| crystal | space group | method | net magnetic moment μ [Bohr magnetons per atom] |
|---|---|---|---|
| Ti4AlBi2 | I4/mcm | r²SCAN | 0.55 |
| PaMo2O8 | Cm | r²SCAN | 0.09 |